Simulation summary

SrPdPtGa2 (space group P4/nmm) by r²SCAN → Vzz at the Pt nucleus -6.35 ×10²¹ V/m², platinum electric field gradient (EFG) asymmetry parameter 0.00
CrMn2Ir (space group P4/mmm) by r²SCAN → Vzz at the Ir nucleus 12.5 ×10²¹ V/m², iridium electric field gradient (EFG) asymmetry parameter 0.00, Ir NQCC (absolute value) 246 MHz, highest Ir NQR frequency 123 MHz
MgAu2Ga (space group P63/mmc) by r²SCAN → Vzz at the Au nucleus -10.4 ×10²¹ V/m², gold electric field gradient (EFG) asymmetry parameter 0.00
Zr2PtAl (space group Amm2) by r²SCAN → Vzz at the Pt nucleus 32.5 ×10²¹ V/m², platinum electric field gradient (EFG) asymmetry parameter 0.09
Ba4AuI2Br (space group P2/m) by r2SCAN+rVV10 → Vzz at the Au nucleus -3.25 ×10²¹ V/m², gold electric field gradient (EFG) asymmetry parameter 0.95, Au NQCC (absolute value) 43.0 MHz, highest Au NQR frequency 24.5 MHz
Cs2Hg2PtBr8 (space group C2/m) by r2SCAN+rVV10 → Vzz at the Hg nucleus -46.7 ×10²¹ V/m², mercury electric field gradient (EFG) asymmetry parameter 0.28
YSc3Ir4 (space group P4/mmm) by r²SCAN → Vzz at the Ir nucleus 7.99 ×10²¹ V/m², iridium electric field gradient (EFG) asymmetry parameter 0.60, Ir NQCC (absolute value) 158 MHz, highest Ir NQR frequency 83.3 MHz
Rh3PtGe2 (space group Pmc21) by r²SCAN → Vzz at the Pt nucleus -5.68 ×10²¹ V/m², platinum electric field gradient (EFG) asymmetry parameter 0.10
La4PtIn (space group F-43m) by r²SCAN → Vzz at the Pt nucleus 32.9 ×10²¹ V/m², platinum electric field gradient (EFG) asymmetry parameter 0.00
Ni4IrPt3 (space group C2/m) by r²SCAN → Vzz at the Ir nucleus 6.02 ×10²¹ V/m², iridium electric field gradient (EFG) asymmetry parameter 0.16, Ir NQCC (absolute value) 119 MHz, highest Ir NQR frequency 59.7 MHz
AuSn2Se (space group R-3m) by r2SCAN+rVV10 → Vzz at the Au nucleus -16.3 ×10²¹ V/m², gold electric field gradient (EFG) asymmetry parameter 0.00, Au NQCC (absolute value) 216 MHz, highest Au NQR frequency 108 MHz
SrTbAuTe3 (space group Cmcm) by r2SCAN+rVV10 → Vzz at the Au nucleus 6.22 ×10²¹ V/m², gold electric field gradient (EFG) asymmetry parameter 0.66, Au NQCC (absolute value) 82.3 MHz, highest Au NQR frequency 44.0 MHz